Crystal  Space group  System  Method  Electronic density of states near the Fermi level (within about 0.2 eV) [states/eV per atom]
V₂CoPd(110)  #123  film thickness 7.4 Å  HSE06  0.632